First-principles data

Q: What does rev-vdW-DF2//r2SCAN+rVV10 give for atomic N adsorbed on GaN(10-10), with one NH2 on each top Ga and one H on each top N (coverage 1.01 per nm², reacted: N2H2 (with NH2 from the surface, on Ga)) (remark: not checked against measurements; other products may be lower)?
A: The adsorption energy of the reacted state relative to the gas-phase molecule (negative if exothermic) is -2.94 eV.

Q: What does HSE06-D3//r2SCAN+rVV10 give for O2 on the fully Ge–H terminated Ge(110) surface (coverage 0.74 per nm², reacted: split into OH (with H from the surface, on Ge) and O (on Ge), 1 O-O bond opened) (remark: not checked against measurements; other products may be lower)?
A: The adsorption energy of the reacted state relative to the gas-phase molecule (negative if exothermic) is -2.92 eV.

Task: estimate the HSE06-D3//r2SCAN+rVV10 result for BCl3 adsorbed on hydroxylated α-Al2O3(0001), with 5.1 terminal OH and 5.1 bridging OH per nm² (coverage 0.73 per nm², reacted: split into BCl2 (on O) and Cl (on Al), 1 B-Cl bond opened) (remark: not checked against measurements; other products may be lower).
Answer: adsorption energy of the reacted state relative to the gas-phase molecule (negative if exothermic) -2.34 eV